First-principles data

O12SnV6 (R-3, #148) was studied in r2SCAN, with independent particles, where its 193 nm k value of the film equals 1.53 and its film refractive index at 193 nm equals 2.52.
Within DFT-PBEsol, half-Heusler MgPdSb is found to have a formation energy from the elements of -0.63 eV/atom.
Within r2SCAN, with independent particles, Bi3S2Se2 (C2/m, #12) is found to have a 193 nm k value of the film of 1.85, a film refractive index at 193 nm of 0.90 and a thickness needed to block 193 nm light to OD 3 of 62 nm.
Mo5Ge3 (I4/mcm) was studied in DFT-r2SCAN, where its bulk modulus K equals 231 GPa.
ZrTe4 (P4/mcc) was studied in Boltzmann equation in r2SCAN+rVV10 (remark: without scattering by electrons; metallic, and in good metals electrons carry most of the heat; the lattice part leaves out scattering by electrons, so may be too high), where its Wiedemann–Franz estimate of the electron thermal conductivity in r2SCAN at 300 K equals 8.10 W/(m·K), its κ_ph anisotropy ratio (max/min, 300 K, r2SCAN-BTE) equals 1.64, its minimum principal component of κ_ph(300 K) from the BTE at the r²SCAN level equals 3.83 W/(m·K) and its mean κ_lat at T = 300 K obtained by solving the phonon Boltzmann equation with r2SCAN force constants equals 4.64 W/(m·K).
Within DFT-r2SCAN, BaBe2O4Zn (P-62c, #190) is found to have a volumetric mass density of 4.90 g/cm³, a decomposition energy (negative if stable) of 41 meV atom⁻¹ and a cohesive energy E_c of 5.39 eV/atom.
Fe12Gd2P7 (Pm, #6) was studied in DFT-r2SCAN, where its formation energy from the elements equals -0.54 eV/atom.
Within r2SCAN, with independent particles, Ge2InNi3 (P6/mmm, #191) is found to have a 193 nm k value of the film of 2.33 and a film refractive index at 193 nm of 1.43.
Within r2SCAN+U, Mg3MnO4 (I4/mmm) is found to have a formation energy from the elements of -2.75 eV/atom.
CdCu2S3SeSn (Cm, #8) (temperature: 300) was studied in DFT-r2SCAN, where its LTC in the direction of easiest heat flow at 300 K from the phonon Boltzmann equation at the r2SCAN level equals 5.86 W/(m·K), its average LTC at 300 K excluding isotope scattering, from r2SCAN Boltzmann transport calculations equals 5.49 W/(m·K), its relative weight of four-phonon processes in the scattering of heat-conducting phonons at 300 K (r2SCAN Boltzmann transport) equals 18.4 %, its κ-weighted median phonon MFP (r2SCAN, BTE, 300 K) equals 179.1 nm, its a-axis lattice thermal conductivity at 300 K (r2SCAN, phonon BTE) equals 5.85 W/(m·K) and its phonon thermal conductivity along b at 300 K from r²SCAN Boltzmann transport calculations equals 5.60 W/(m·K).
Within HSE06, on the structure from r2SCAN+U, of the electrons alone, at long wavelengths, Ca2CoSi2O7 (P-421m) is found to have a Δn of 0.022 and a refraction index of 1.682. In the lab, it shows a refractive index of 1.6764 (at 589 nm, greatest principal value).
Within r2SCAN0, Sr2Ge3O8 (P21/c) is found to have a calculated minimum direct band gap of 6.11 eV, a volumetric mass density of 4.42 g/cm³ and a decomposition energy (negative if stable) of 35 meV atom⁻¹.
P2Rh3 (P-4m2, #115) was studied in r2SCAN+rVV10, where its total magnetic moment per atom equals 0.00 μ_B/atom.
Within r2SCAN+rVV10, Ag2CdSiTe4 (I-4) (temperature: 300) is found to have a lattice thermal conductivity κ_L in the c direction at 300 K from the phonon BTE with the r2SCAN functional of 0.72 W/(m·K).
Within r2SCAN+rVV10, α-CF4(100) surface (C2/c, #15) is found to have a surface energy per unit area of 0.09 J/m².
Within r2SCAN+rVV10, GeSc4Te3(201) surface (Cmmm, #65) is found to have a surface energy per unit area of 0.65 J/m².
Ho2CuS (Cmcm) was studied in DFT-HSE06 (remark: 4f moments left out), where its total magnetic moment per atom equals 0.00 μ_B/atom.
Ta6MoFe (I4/mmm) was studied in revTPSS, where its atomic volume equals 16.4 Å³ per atom.
Within DFT-r2SCAN, CN2Na2 (C2/m, #12) is found to have a formation energy from the elements of -0.58 eV/atom.
Mg4ZnSe5 (R3m) was studied in r2SCAN+rVV10, where its total magnetic moment per atom equals 0.00 μ_B/atom.
AgInLi2(110) surface (F-43m, #216) was studied in DFT-r2SCAN, where its electron work function equals 3.87 eV.
Within DFT-r2SCAN, HfIr4Mg3 (P4/mmm, #123) is found to have a r2SCAN plasma frequency of 6.34 eV, an electrical resistivity of a square nanowire 8 nm wide at 300 K (r2SCAN) of 6.6 μΩ·cm, a phonon-limited resistivity at 77 K from the Ziman formula (r2SCAN) of 0.81 μΩ·cm, a Drude relaxation time at 300 K (r2SCAN) of 27.9 fs, a temperature coefficient of the phonon-limited resistivity at 300 K of 0.354 % per K and a resistivity anisotropy ρ_max/ρ_min (r2SCAN) of 1.15.
SrZn5(11-20) surface (P6/mmm, #191) was studied in DFT-r2SCAN, where its electron work function equals 3.67 eV.
Within a fit to the RPA's screening (on r2SCAN's bands), SrGaGeH (P3m1) is found to have a range-separation parameter μ of 1.21 Å⁻¹.
spinel Mg2O4Si was studied in DFT-r2SCAN, where its volumetric mass density equals 3.57 g/cm³, its decomposition energy (negative if stable) equals 55 meV atom⁻¹ and its cohesive energy E_c equals 5.80 eV/atom. In the lab, it shows a density of 3.559 g/cm³ (ringwoodite (γ), single crystal).
Br3KMn (Pnma, #62) was studied in r2SCAN+U+rVV10, where its calculated electronic band gap equals 3.66 eV.
Within DFT-r2SCAN, Cr3Rh7(102) surface (Amm2, #38) is found to have a surface energy per unit area of 2.34 J/m².
Within DFT-r2SCAN, Au2CaMg4(211) surface (P4_2/mnm, #136) is found to have an electron work function of 3.63 eV.
Within AMSET without the carriers' screening of phonons (r2SCAN's bands fitted to HSE06's, with spin-orbit coupling), RbSbBrF3 (P-1) is found to have an AMSET-calculated hole mobility μ_h at 600 K of 0.0 cm2/V·s, a (S²σ)_max for hole doping (AMSET, T = 600 K) of 0.6 μW/(cm K²), an AMSET thermopower at 600 K for 10¹⁹ cm⁻³ hole doping of 574 μV/K, a p-type zT_max at 600 K for an assumed κ_lat of 0.04, an AMSET hole mobility along the second-best axis at 600 K of 0.0 cm2/V·s and an inverse hole lifetime due to polar phonons in the impurity-free crystal at 600 K of 1969.9 per ps.
AsInTeZn (R3m, #160) was studied in r2SCAN+rVV10, where its G equals 26 GPa and its Young's modulus of elasticity equals 67 GPa.
Within DFT-r2SCAN, AlGdO3 perovskite is found to have a volumetric mass density of 7.45 g/cm³, a decomposition energy (negative if stable) of -20 meV atom⁻¹ and a cohesive energy E_c of 6.80 eV/atom. In the lab, AlGdO3 (Pnma) shows a density of 7.4 g/cm³ (perovskite, theoretical full density).
KNO3 (R3m, #160) was studied in rev-vdW-DF2, where its total magnetic moment per atom equals 0.00 μ_B/atom.